Computed values

1. Mo2CoPtSi8 [P2/m, #10]: PBE E_form -0.2 eV/atom
2. schiavinatoite (BNbO4), (110) facet, 8.9 Å thick film: PBE0@PBE ionization energy 9.5 eV
3. Si5C [Imm2, #44]: PBEsol E_form 0.1 eV/atom
4. FePtNi2(110) slab [Pmmm, #47], 8.4 Å thick film: PBEsol computed band gap 0.0 eV
5. SnPtS3Se [Pm, #6], gallium substituting for tin, 1 in every 4 substituted: PBE+D3(BJ) length of lattice vector a 5.136 Å, cell length b 3.684 Å, c lattice constant 6.311 Å, mean distance between the dopant and its 6 nearest neighbours 2.506 Å, relative change in mean atomic volume -4.371 %
6. double hexagonal close-packed lanthanum: PBE (remark: doubtful) mean Fermi speed 2.350 10⁵ m/s
7. In3AsSb2 [Cm, #8]: r2SCAN+rVV10 computed HOMO-LUMO gap 0.000 eV
8. Sc2AlGaO6 [R3, #146]: WC m_e* 0.59 m_0
9. Ga3P2As [I-4m2], (100) surface, 5.8 Å film: LDA average nearest-neighbor distance ⟨d_NN⟩ 2.343 Å, z_max − z_min of the slab's atomic positions 4.449 Å, shortest interatomic distance 2.314 Å
10. 1T-SnSSe, ultrathin sheet, 2 ML: HSE06@PBE (remark: doubtful) ionization energy 6.3 eV
11. Al5PAs4 [R3m, #160], neutral antisite phosphorus on the arsenic sublattice (site 3 of 4), 40-atom supercell, referenced to the pure elements: PET-OMat-S (machine-learned potential) energy of formation -0.3 eV
12. SnGe2Si9 [Cm]: WC reciprocal of the direction-averaged inverse hole effective mass 0.174 m_0
13. IrPtO4 [P-3m1, #164], chlorine substituting for oxygen (next to 3 Pt), 25% Cl doping, -1.6% biaxial strain in the (0001) plane: AM05 electronic DOS in a window of about ±0.4 eV centered on the Fermi energy 0.932 states/eV per atom
14. trigonal dititanium carbide(11-20) slab [R-3m, #166], 7.7 Å thick film: LDA specific surface energy 3.5 J m⁻²
15. Sn2Ge2SeS2Te [Pm]: rev-vdW-DF2 (remark: doubtful: the gap is so narrow that the bands may be inverted) m_e* 0.31 m_0
16. Al2PAs [P3m1, #156], mercury substituting for aluminum (next to 3 As and 1 P), 1 in every 18 substituted: PBE substitution energy E_sub 2.2 eV
17. FeCoB2(100) slab [Pmn21, #31], 6.0 Å thick film: PBE magnetic moment per atom 0.3 μB per atom
18. GeBi2Se2Te2 [R3m, #160], ultrathin sheet, layer number N = 1: rev-vdW-DF2 average nearest-neighbor distance ⟨d_NN⟩ 2.939 Å, thickness t measured between outermost atomic centres 10.95 Å, length of lattice vector a 4.194 Å
19. aluminium hydride [Pnnm, #58], neutral hydrogen vacancy (site 2 of 4), supercell of 48 atoms, under aluminum-rich conditions: PBE+D3(BJ) energy of formation 1.4 eV
20. fluorite-type strontium chloride [Fm-3m, #225], neutral chlorine vacancy, 24 atoms per supercell: r2SCAN total spin magnetic moment of the cell 1 μB, largest single-site spin moment (m_max) 0.026 μB
21. Fe2Cu4PtNi [Amm2]: r2SCAN mass density 10.53 g/cm3, average nearest-neighbor distance ⟨d_NN⟩ 2.515 Å, length of lattice vector a 4.239 Å, cell length b 5.101 Å, c lattice constant 9.036 Å, average distance from Fe to its 12 nearest neighbors 2.587 Å
22. InAlPSb [Pmm2], neutral Al-on-In antisite, 32-atom cell: PBE+D3(BJ) computed largest gap near E_F 0.411 eV, computed HOMO-LUMO gap 0.411 eV
23. RuIr [R-3m], (11-20) surface, 5.4 Å film: revPBE (remark: doubtful: it includes the strain energy of another functional's geometry) specific surface energy 2.7 J m⁻²
24. TiMoRe2(110) slab [Fm-3m, #225], 4.4 Å thick film: PBE (remark: doubtful) electronic DOS in a window of about ±0.2 eV centered on the Fermi energy 0.982 states/eV per atom
25. HfTi3O8 [P-4m2, #115]: PBE length of lattice vector a 3.859 Å, c lattice constant 9.926 Å
26. Bi3SbSe2Te4, ultrathin sheet: PBEsol (remark: doubtful) ionization energy 5.3 eV
27. W6Re [C2/m, #12]: r2SCAN electronic DOS in a window of about ±0.4 eV centered on the Fermi energy 0.572 states/eV per atom
28. LiCuAl10O16 [P2/m, #10]: PBEsol length of lattice vector a 5.634 Å, cell length b 5.671 Å, c lattice constant 7.951 Å, conventional-cell β 90.09 °
29. chalcopyrite copper gallium telluride(110) slab, 8.6 Å thick film: r2SCAN ionization energy 5.0 eV
30. Hf3ZrO8 [Amm2], Nb substituting for Hf (site 1 of 2), 1 in 6: PET-OMat-S (machine-learned potential) substitution energy E_sub 3.9 eV
31. GeHf2O6 [C2, #5]: PW91 (remark: doubtful: it includes the strain energy of another functional's geometry) E_form -2.7 eV/atom
32. YAlGe(100) slab [Cmcm, #63], 8.1 Å thick film: r2SCAN work function φ 3.5 eV